* MgZrO3 in R3c: hybrid DFT (HSE06) calculated lowest direct bandgap 6.46 eV
* TiV8 in P-3m1: DFT-PBEsol cell volume per atom 13.3 Å3/atom
* Y2CrMnC4 in Pmn2_1: DFT (r2SCAN) net spin moment 0.00 μB/atom
* ZnAu3GaSe4 in P2/m: r2SCAN+rVV10 D_calc 8.16 g/cm^3, signed distance to the hull of all other phases (positive above) 61 meV per atom, cohesive energy 3.35 eV/atom, D(EF) 0.14 per eV per atom
* LuCuMn2O4 in P-3m1: r2SCAN+U modulus of rigidity 33 GPa, Young's modulus E 91 GPa
* B2H2F8 in C2/m: r2SCAN+rVV10 D_calc 2.10 g/cm^3, cohesive energy 4.51 eV/atom
* MgSn5N4 in R-3m: r2SCAN+rVV10 net spin moment 0.00 μB/atom
* Ni2C in P-3m1: DFT (r2SCAN) cell volume per atom 9.9 Å3/atom
* CuMgV2O6 in P-1: r2SCAN+U cell volume per atom 11.0 Å3/atom
* CoF4 in P2_1/c: UppASD on a fit to orders in HSE06 Néel temperature used in the spin-dynamics simulation 12 K
* CdTi2Se4 in C2/m: DFT (r2SCAN) K0 53 GPa
* Cr3Co2SiC in Fd-3m, double counting: fixed, bands: r2scan, kelvin: 600: r2SCAN+DMFT at 600 K with a fixed double counting, paramagnetic DMFT-calculated electronic gap of the paramagnet 0.0 eV, DMFT long-time local moment along one axis in the paramagnetic state, maximum over sites 0.58 Bohr magnetons, largest DMFT instantaneous on-site magnetic moment (z component) 2.04 Bohr magnetons
* BaSrCrRuO6 in F-43m: DFT (r2SCAN) maximum local magnetic moment 2.19 Bohr magnetons, μ_0M_s 0.00 T, energy change from FM to the most stable non-FM ordering -300 meV per magnetic atom
* SrTiF6 in P4_2/mcm: DFT (r2SCAN) D_calc 3.70 g/cm^3, signed distance to the hull of all other phases (positive above) -72 meV per atom, cohesive energy 5.39 eV/atom
* CuMgNiCoSe4 in P21/m: r2SCAN+rVV10 cell volume per atom 19.0 Å3/atom
* CaScAlSiO6 in P2_1/c: diffusion Monte Carlo on cohesion (with LDA's fixed nodes) cohesive energy E_coh from diffusion quantum Monte Carlo 6.56 eV/atom
* NaGaSe2(110) slab in I4/mcm: r2SCAN+rVV10 ionization potential 4.25 eV
* GdNi3O6 in C2/m: r2SCAN+U (remark: the magnetic order is undecided) maximum local magnetic moment 6.86 Bohr magnetons, μ_0M_s 0.00 T, energy change from FM to the most stable non-FM ordering -2 meV per magnetic atom
* AuSn2SiAs3 in Cm: r2SCAN+rVV10 E_f -0.02 eV/atom
* D019 Co3Pt: DFT (r2SCAN) cell volume per atom 12.0 Å3/atom
* Ti2O in Pnnm: DFT (r2SCAN) D_calc 5.12 g/cm^3, signed distance to the hull of all other phases (positive above) -31 meV per atom, cohesive energy 6.06 eV/atom, D(EF) 0.36 per eV per atom [expt.: Ti2O (hexagonal, P-3m1): density 5 g/cm³ (X-ray density)]
* Pu2C3-type Th2C3: DFT (r2SCAN) D_calc 10.55 g/cm^3, signed distance to the hull of all other phases (positive above) 23 meV per atom, cohesive energy 7.31 eV/atom, D(EF) 0.37 per eV per atom
* AlWO5 in P-1: HSE06+D3 net spin moment 0.00 μB/atom
* LiNiPd2 in P4/mmm: DFT (r2SCAN) modulus of rigidity 42 GPa, Young's modulus E 113 GPa